First-principles data

| Compound | Symmetry | System | Method | Remark | Substitutional energy [eV] |
|---|---|---|---|---|---|
| CuSe2Y | P21/c, #14 | Hf at the Y position, 1 of 8 replaced | PBEsol | - | 2.50 |
| Ge2TaV2Zr | P4mm, #99 | Hf at the Zr position, 1 of 4 replaced | mBEEF | doubtful: it includes the strain energy of another functional's geometry | 0.17 |
| CrHfSi | Pnma, #62 | Ta at the Hf position, 1 of 8 replaced | HSE06 | - | 0.43 |
| Al3As2GaN2 | P3m1, #156 | Ge at the As position (next to 4 Al), 1 of 8 replaced | PET-OMAD-S (machine-learned potential) | - | 1.03 |
| NaLiPo | P4/nmm | P substituting for Po, 1 in 8 | LDA | doubtful: it includes the strain energy of another functional's geometry | 1.87 |
| Ir2Pu | Fd-3m, #227 | Hf at the Pu position, 1 of 8 replaced | r2SCAN | doubtful: it includes the strain energy of another functional's geometry | 0.00 |
| Sc2ZnAl3 | R-3m | Nb substituting for Sc, 1 in 8 | HSE06 | - | 0.54 |
| Sn2Sr | P-3m1, #164 | Pb at the Sn position, 1 of 18 replaced | r2SCAN | - | 0.14 |
| AuCu I | - | Ge at the Au position, 1 of 16 replaced | HSE06 | doubtful: it relaxed to a cell whose proportions differ from the given one's by over 8% | 0.38 |
| Ir3Ru | P63/mmc, #194 | Ni at the Ir position, 1 of 18 replaced | MACE-MPA-0 (machine-learned potential) | - | 0.11 |
| alpha-cristobalite GeO2 | - | Sb at the Ge position, 1 of 8 replaced | PBEsol+D3(BJ) | doubtful: it includes the strain energy of another functional's geometry | 2.12 |
| K2O4Zn3 | C2/c, #15 | F at the O position (site 1 of 2), 1 of 16 replaced | r2SCAN | - | 0.14 |
| C5Hf2NbTi2 | R-3m, #166 | Ag at the Ti position, 1 of 8 replaced | PBEsol | - | 7.46 |
| Mo3ReS6Se2 | Imm2, #44 | vanadium at the Mo position (next to 6 S), 1 of 6 replaced | LDA | doubtful: it includes the strain energy of another functional's geometry | -1.34 |
| Fe4Pt | I4/m | Co substituting for Pt, 1 in 5 | BEEF-vdW | doubtful: it includes the strain energy of another functional's geometry | 0.28 |
| L12 FeNi3 | Pm-3m, #221 | Pb at the Ni position, 1 of 24 replaced | PBEsol | - | 2.19 |
| CuLa3S7Si | P63, #173 | Ga at the Si position, 1 of 4 replaced | vdW-DF-cx | doubtful: it includes the strain energy of another functional's geometry | 1.15 |
| Ba2TiSnO6 | Fm-3m | Pb substituting for Ba, 1 in 8 | LDA | - | 4.80 |
| HfS8Sn2Ta | C2/m, #12 | Bi at the Sn position, 1 of 4 replaced | rev-vdW-DF2 | doubtful: it includes the strain energy of another functional's geometry | 1.13 |
| Al5Mo | C2/c, #15 | Sb at the Mo position, 1 of 6 replaced | PET-OMat-S (machine-learned potential) | - | 4.05 |
| Hf3Sn2S2Se8 | P-3m1 | Sb substituting for Sn, 1 in 6 | PBEsol | doubtful: it includes the strain energy of another functional's geometry | 0.75 |
| COTi2 | I41/amd, #141 | P at the C position, 1 of 8 replaced | HSE06 | - | 2.03 |
| InPtRh2 | I4/mmm, #139 | Cd at the In position, 1 of 8 replaced | PBEsol | - | 0.80 |
| Co7Ge6Ti4 | Im-3m, #229 | W at the Ti position, 1 of 8 replaced | r2SCAN | doubtful: the cells may be in different spin or electronic states, so their differences needn't come from the stated change | 2.42 |